Simulation summary

r²SCAN+rVV10 gives triclinic C$_{11}$H$_{8}$N$_{2}$OPbS in #2 an electron density-of-states effective mass of 9.0 m_e, a N$_{c}$ at room temperature of 6.8e+20 cm⁻³, an energy separation to the next conduction band of 0.20 eV, an effective mass of a hole (m*$_{h}$) of 5.7 m_e, a density-of-states mass m$_{d}$* for holes of 5.8 m_e and an effective DOS N$_{v}$ (T = 300 K) of 3.5e+20 cm⁻³.
hybrid DFT (HSE06) gives AlMnAg2S4 in I-4, #82 a calculated bandgap energy of 0.00 eV.